Calculated properties

## aqueous [Ce(H2PO4)3(H2O)6], tricapped trigonal prismatic, doublet, ligand bound by 3 phosphoryl O, protonated at phosphoryl O ×6; ligand, in any protonation state: phosphate
ωB97M-V/SMD//B3LYP-D4 with no outer waters results
Ce IAO atomic charge: 1.40 e
mean intrinsic atomic orbital (IAO) charge per H2PO4 ligand: -0.75 e
average net charge per water ligand from IAO population analysis: 0.14 e
intrinsic atomic orbital (IAO) charge of the most positive hydrogen: 0.436 e
spin population on Ce: 1.01